Simulation summary

amorphous In-Zn oxide (In:Zn = 5:1), O atom (bonded to 3 In and 1 Zn; 2.69 Å from the defect) at interstitial H (charge -1; as a hydroxyl; nearest metals In at 2.6 Å, In at 3.0 Å, In at 3.0 Å, In at 3.3 Å and In at 3.3 Å) | LAK on r2SCAN geometries (remark: such values missed their lab check; a learned potential made the glass; the structure isn't a minimum in HSE06; it may ionize in a larger cell; metals trap two of the electrons, and in HSE06 such forms are almost never as stable as charge +1; includes a lasting rearrangement of the glass) | quadrupole coupling C_Q of ¹⁷O -1.83 MHz